Calculations on kagome Sn2Fe3 with r²SCAN+rVV10 yield a cohesive energy per atom of 4.30 eV per atom. Calculations on dwornikite (NiSO4·H2O) with r²SCAN yield a cohesive energy per atom of 4.25 eV per atom. Calculations on FeB-type YNi (Pnma) with r²SCAN yield a cohesive energy per atom of 4.76 eV per atom. Measurements on AlSb (F-43m) find a cohesive energy of 3.6 eV per atom (enthalpy of atomisation). With r²SCAN, we obtain for AlSb (F-43m) a cohesive energy per atom of 3.34 eV per atom.